formula, symmetry, functional, result
Mn6IrGe, Fm-3m, r²SCAN, atomic volume 14.2 Å³/atom
Ti4GaB6, P-6m2, the RPA on formation and cohesion (on r2SCAN's orbitals), RPA cohesive energy 5.91 eV/atom